With r2SCAN, we obtain for an In atom (with a share of the trapped electrons; neighbours O at 2.04, 2.15, 2.19 and 2.53 Å; nearest metal Ga at 2.67 Å; 2.87 Å from the defect) at an O vacancy holding one H (charge -1; as H on metal; the missing O was bonded to 3 In and 1 Ga; nearest metals Ga at 1.7 Å, In at 2.4 Å, In at 2.6 Å, In at 2.9 Å and In at 3.4 Å) in amorphous In-Ga-Zn oxide (In:Ga:Zn = 3:1:1) (remark: not checked against measurements; a learned potential made the glass; it may ionize in a larger cell; metals trap two of the electrons, and in HSE06 such forms are almost never as stable as charge +1; includes a lasting rearrangement of the glass; without the cell's charged background, about 0.2 eV higher per unit of positive charge; with the core hole its sign may differ) an initial-state In 1s core-level shift (CLS) from the mean In binding energy in the defect-free film of -0.02 eV and an initial-state indium 1s core-electron binding energy minus that of the same atom without the defect of -0.27 eV.
With harmonic transition-state theory on rev-vdW-DF2, we obtain for N2H4(ads) → NH2NH(ads) + H(ads) on Mo(110) at a Cl precoverage of 8.9 nm⁻² (periodic surface cell of 1.12 square nanometres) (remark: this method missed its lab check on clean surfaces' barriers; the layer rearranges into a higher form than its reference, and a lower one may exist; the barrier may be too high, as the path starts above the reactants' lowest state) a log10 of the forward rate coefficient in s⁻¹ at 200 °C of 4.4, a log10 of the forward rate coefficient in s⁻¹ at 300 °C of 6.0, a log10 of the forward rate coefficient in s⁻¹ at 400 °C of 7.1 and a log10 of the reverse rate constant in s⁻¹ at 300 °C, per site at unit coverages of 0.4.
Calculations on CH3C(CH2)OH* on Ru(10-15) with r²SCAN+rVV10//rev-vdW-DF2 (remark: the same calculation in rev-vdW-DF2 missed its lab check on binding energies) yield a free energy of adsorption with harmonic vibrational contributions at 200 °C and 10 Pa of -0.90 eV, a free energy of adsorption with harmonic vibrational contributions at 300 °C and 10 Pa of -0.63 eV and a free energy of adsorption with harmonic vibrational contributions at 400 °C and 10 Pa of -0.37 eV.
With HSE06-D3(BJ)//r²SCAN+rVV10, we obtain for the reaction O-H* + MoCl5 → O-MoCl4* + HCl at a full inhibitor layer of 3-hexyne (bound by hexyne + H* → C6H11*; 2.7 per nm²) on amorphous MoO3 with 4.1 OH/nm² (model of the native oxide on Mo) (A = 1.46 nm² per cell) (remark: not checked against measurements; one patch of a glass that a learned potential made; the separated products may be too high) a reaction energy from the separated reactants to the separated products of 0.19 eV.
With ωB97M-V//r²SCAN+rVV10, we obtain for the reaction O-[C4H12NSi]* + Mo(NtBu)2(NMe2)2 → O-Mo(NtBu)2(NMe2)* + [C4H12NSi]NMe2 (Mo(NtBu)2(NMe2)2 = bis(tert-butylimido)bis(dimethylamido)molybdenum) at a full inhibitor layer of bis(dimethylamino)dimethylsilane (bound by SiMe2(NMe2)2 + H* → SiC4H12N* + C2H7N; 1.8 per nm²) on amorphous Al2O3 with 7.2 OH/nm² (A = 1.11 nm² per cell) (remark: not checked against measurements; one patch of a glass that a learned potential made; the slab has a lower form) an E(adsorbed products) − E(separated reactants) of 2.40 eV.
With CCSD(T)//PBE0-D3(BJ), we obtain for the gas-phase reaction Sn(OMe)4 + H2S → Sn(OMe)3(SH) + MeOH (remark: not checked against measurements) a reaction enthalpy at 298 K of -37.3 kJ mol⁻¹.
Calculations on Ga_ad on free-standing ML GaSe with HSE06 (remark: such values missed their lab check) yield a donor level (1+/0) above E_v of 2.21 eV, a donor level (1+/0) below E_c of 0.64 eV, an ε(+1/0) vs. vacuum of -4.10 eV, an acceptor level (0/1-) above E_v of 2.27 eV, an acceptor level (0/1-) below E_c of 0.58 eV and an ε(0/-1) vs. vacuum of -4.04 eV.
Calculations on the aqueous cleavage of the Zr-O bond of Zr(OH)3-OZr(OH)3 (a cluster model of ZrO2) by NH3 (3 further explicit waters, etchant at 1 mol/L, a path on which the metal first binds the new group) with PBE0-D3(BJ)/SMD//B3LYP-D4 (remark: this method missed its lab check; the change with temperature is unreliable; the metal has fewer neighbors than in many solids, so may react far more easily than its film; the metal may hold too few waters; ωB97M-V's barriers on metals are below measured ones; forms with a further bridge, which can be much lower, were left out) yield a log10 k (Eyring, per bond, k in s⁻¹, 80 °C, 1 M etchant) of 4.1.
Calculations on the dissociation of cyclo[CH2CH2CH2CH2CH2]* into cyclo[CH2CH2CH2CH2CH]* and H* on the Si-terminated IrSi(011) surface (axes b < a < c) with harmonic transition-state theory on RPBE//rev-vdW-DF2 (remark: the reactant is unbound in this method, so this means little) yield a log10 of the forward rate coefficient in s⁻¹ at 200 °C of 1.3, a log10 of the forward rate coefficient in s⁻¹ at 300 °C of 3.2 and a log10 of the forward rate coefficient in s⁻¹ at 400 °C of 4.5.
With RPBE, we obtain for the CoSi2(111)/3C-SiC(111) coincidence interface (Si/Si termination) containing interstitial H (1 solute per 1.10 nm², 9:13 surface unit cell match, twist angle 13.9°, SiC strain 1.5% and 1.5%) (remark: the same calculation in r2SCAN missed its lab check; an idealized interface, with no sites tried inside the SiC; includes a transfer of charge that parted faces wouldn't have) a change in ideal work of separation per segregant atom, Rice-Wang thermodynamic model, segregant on the SiC fracture surface (negative if embrittling) of -1.34 eV.
Calculations on the gas-phase reaction between CrO2Cl2 and HCl yielding the addition product CrO(OH)Cl3 with PBE0-D3(BJ)//ωB97X-D3(BJ) (remark: not checked against measurements) yield an enthalpy of reaction at 298 K of 79.2 kJ mol⁻¹.
Calculations on tricarbonyl(cycloheptatriene)molybdenum adsorbed on clean (111) surface of platinum (A = 1.07 nm², P = 10 Pa) with transition-state theory on r²SCAN+rVV10 (remark: a lower, reacted state exists; crowded by its periodic images; its electronic state is in doubt; the adsorbed molecule has a nearly broken bond) yield a log10 θ_eq of the intact molecule at 250 °C, neglecting reactions of 0.0.